Compound; Space group; System; expt.; Method; Remark; Result
Zr₃Ti₃NiAl₂; Amm2, orthorhombic; -; -; DFT-LDA; -; mean atomic volume 17 Å^3/atom
Mg₃CdCu₈; P-4m2, tetragonal; neutral point defect Cu_Mg (next to 12 Cu and 4 Mg), 24-atom cell; -; DFT (PBEsol); -; electronic DOS in a window of about ±0.4 eV centered on the Fermi energy 0.368 states/eV per atom
ZrSnS₄; P2/m, monoclinic; atomically thin sheet, 1 layer; -; DFT-LDA; -; electron affinity χ 6.5 eV
L12 AuAg3; Pm-3m; Pt substituting for Au, 1 in 8; -; MACE-MPA-0 (machine-learned potential); -; substitutional energy 0.2 eV
NaLuS₂; R-3m, rhombohedral; (11-20)-oriented surface, 7.6 Å film; -; r2SCAN meta-GGA; -; electron affinity χ 2.3 eV
TiNiSi₂; Pmn2₁, orthorhombic; -; -; DFT (PBE); -; formation enthalpy -0.5 eV/atom
KO4Br; I41/a; (001) surface, 13.0 Å film; -; DFT (PBEsol); -; electron affinity χ 4.5 eV
WIrO₄; Cmmm, orthorhombic; (100)-oriented surface, 13.1 Å film; -; DFT (PBEsol); -; electronic DOS in a window of about ±0.2 eV centered on the Fermi energy 0.504 states/eV per atom
wurtzite AlN; P63mc; C substituting for N, under +2.4% of biaxial strain in the (0001) plane, 1 in 24; -; DFT (PBEsol); -; substitutional energy 4.8 eV
ZrTi3Si8; Amm2; -; -; r2SCAN meta-GGA; -; electronic DOS in a window of about ±0.4 eV centered on the Fermi energy 0.260 states/eV per atom
CsRbCd2Br6; Fm-3m; -; -; DFT (PBEsol); doubtful: the cell and its end members may not have kept one structure; energy relative to the composition-weighted average of CsCdBr₃ and RbCdBr₃ in their Pm-3m forms 0.133 meV per atom
NbMoSe₂Te₂; P-6m2, hexagonal; neutral point defect V_Mo, 24-atom cell, from the pure elements; -; PBE+rVV10L; doubtful: it includes the strain energy of another functional's geometry; ΔE_f 2.8 eV
Cu₇Zn; P2/m, monoclinic; neutral point defect V_Cu (site 4 of 5), 32-atom cell, Zn-rich; -; r2SCAN+rVV10; doubtful: it includes the strain energy of another functional's geometry; ΔE_f 1.1 eV
CsKBr₂; R-3m, rhombohedral; -; -; DFT (PBEsol); doubtful: it includes the strain energy of another functional's geometry; formation enthalpy -1.9 eV/atom
Hf₂ZrTiO₈; I-42m, tetragonal; neutral point defect Ti_Hf, 24-atom cell, from the pure elements; -; SevenNet-0 (machine-learned potential); -; ΔE_f 1.6 eV
Nb₂AsP; Pc, monoclinic; (010)-oriented surface, 19.1 Å film; -; r2SCAN+D3(BJ)-ATM; -; electron affinity χ 4.0 eV
CdGeZn₂Sn₂O₈; C2/m, monoclinic; -; -; r2SCAN meta-GGA; -; computed band gap 0.3 eV
Ta₂O₅; Cmmm, orthorhombic; point defect W_Ta, 25% W; undoped Ta2O5 (phase not stated): band gap = 3.9 eV; r2SCAN meta-GGA; -; "computed largest gap near E_F 1.411 eV; computed ε(lowest unoccupied) − ε(highest occupied) 0.000 eV"
Mg₃CdF₈; Pm-3m, cubic; -; -; DFT (PBEsol); doubtful: the cell and its end members may not have kept one structure; energy relative to the composition-weighted average of CdF₂ and MgF₂ in their Fm-3m forms 31.46 meV per atom
ZrV₂; I4₁/amd, tetragonal; under -1.2% of biaxial strain in the (001) plane; -; vdW-DF2; -; electronic DOS in a window of about ±0.4 eV centered on the Fermi energy 1.843 states/eV per atom
ScInN₂; I4₁/amd, tetragonal; (001)-oriented surface, 9.1 Å film; -; DFT-LDA; -; E_vac − E_VBM 4.2 eV
HfZrTiN3; Imm2; -; -; SevenNet-0 (machine-learned potential); -; lowest zone-centre optic mode frequency (negative when imaginary) 117.3 cm^-1
TiSn₂S₅Se; P3m1, trigonal; point defect As_S (site 2 of 5), 1 in 20; -; PBE+D3(BJ); doubtful: the moment doesn't fit the electron count, so bands are partly filled on this k-mesh; "net spin magnetisation per cell 0.763 μ_B; max. atomic spin moment m_s 0.207 μ_B"
Ge₂SiC; P3m1, trigonal; (11-20)-oriented surface, 7.1 Å film; -; r2SCAN meta-GGA; -; electron affinity χ 4.3 eV
InTe; R3m, rhombohedral; atomically thin sheet, 1 layer; -; PBE+D3; -; hole eff. mass (directional harmonic avg.) 2.716 m₀
As₄S₃Se₃; -; atomically thin sheet; -; RPBE+D3; -; "computed largest gap near E_F 0.942 eV; computed ε(lowest unoccupied) − ε(highest occupied) 0.942 eV"
C; Fmmm; sheet, 2 layers; -; optB88-vdW; -; cleavage energy 0.5 J m-2
H₄MgCdO₄; C2/m, monoclinic; atomically thin sheet, 2 layers; -; PET-MAD-S 1.6+D3(BJ) (machine-learned potential); -; cleavage energy 0.6 J m-2
SiC; P3m1; Al substituting for Si (site 2 of 5), 1 in 20; -; DFT (PBE); doubtful: it includes the strain energy of another functional's geometry; substitutional energy 1.6 eV
SnMoSe₄; P-6m2, hexagonal; point defect Bi_Sn, 1 in 4; -; rev-vdW-DF2; -; "length of lattice vector a 3.493 Å; c-axis lattice parameter 13.21 Å; mean distance between the dopant and its 6 nearest neighbours 2.847 Å; change in average atomic volume 1.510 %"
InAlN₂; Pmn2₁, orthorhombic; -; -; DFT-LDA; -; "crystal density 5.656 g/cm^3; mean nearest-neighbour distance 1.935 Å; length of lattice vector a 3.271 Å; lattice constant b 5.801 Å; c-axis lattice parameter 5.255 Å; average distance from Al to its 4 nearest neighbors 1.915 Å"
zinc-blende AlP; F-43m, cubic; -; a = 5.463 Å (synthesised from stoichiometric elements, X-ray diffraction), density = 2.4 g/cm³ (cubic, 300 K); DFT (PBE); -; "length of lattice vector a 5.511 Å; crystal density 2.299 g/cm^3; mean nearest-neighbour distance 2.387 Å; average distance from P to its 4 nearest neighbors 2.387 Å"